{"formula": "thermal ALD cycle for TaSi2 on the Si-terminated (10-12) face of TaSi2 (first half-cycle Ta((CH3)3CN)(N(CH3)2)3, second half-cycle SiH2I2)", "case": "doses: 10 Pa for 2 s then 100 Pa for 10 s, with 5 s purges", "xc": "a mean-field microkinetic model on RPBE//rev-vdW-DF2 (worse than guessing on published processes)", "remark": "this model missed its lab check; growth from the precursor alone may be false; the model has no sink for the precursor's carbon, so any that stays limits growth; some by-products' volatility is assumed; saturation is unsure, as dense layers rebuild the surface; no growth of TaSi2; that may be false, as this functional puts deposition too far uphill", "net Si growth per cycle (400 °C) [atoms/nm²]": 0.00, "net Ta growth per cycle (400 °C) [atoms/nm²]": 0.00}
{"formula": "thermal ALD of WSi2 on Si-terminated tetragonal WSi2(112) using W(CH3)6 and then SiH4", "case": "doses: 10 Pa for 2 s then 100 Pa for 10 s, with 5 s purges", "xc": "a mean-field microkinetic model on rev-vdW-DF2 (worse than guessing on published processes)", "remark": "this model missed its lab check; growth from the precursor alone may be false; the model has no sink for the precursor's carbon, so any that stays limits growth; saturation is unsure, as dense layers rebuild the surface; no growth of WSi2, with solid C favoured; that may be false, as this functional puts deposition too far uphill; not yet steady", "net Si growth per cycle (200 °C) [atoms/nm²]": 0.0059, "net W growth per cycle (200 °C) [atoms/nm²]": 0.00}
{"formula": "plasma-free, thermal ALD of TiSi2 on the Si-terminated (111) face of its C54 polymorph, dosing TiCl4 before SiH2Cl2", "case": "doses: 10 Pa for 2 s then 100 Pa for 10 s, with 5 s purges", "xc": "a mean-field microkinetic model on RPBE//rev-vdW-DF2 (worse than guessing on published processes)", "remark": "this model missed its lab check; saturation is unsure, as dense layers rebuild the surface; no growth of TiSi2; that may be false, as this functional puts deposition too far uphill; not yet steady", "net Si growth per cycle (200 °C) [atoms/nm²]": 0.00, "net Ti growth per cycle (200 °C) [atoms/nm²]": 0.00}